Calculated properties

| Compound | System | Functional | Mean bond length from Pb to the ligand's phenolic O [Å] | Mean bond length from Pb to hydroxide [Å] | Number of hydrogen bonds donated to the outer waters | Number of hydrogen bonds accepted from the outer waters |
|---|---|---|---|---|---|---|
| aqueous [Pb(C6H4O2)(OH)]⁻ | trigonal pyramidal, singlet, ligand bound by 2 phenolic O; ligand, in any protonation state: catecholate | B3LYP-D4/C-PCM with 12 explicit outer waters | 2.336 | 2.294 | 1 | 6 |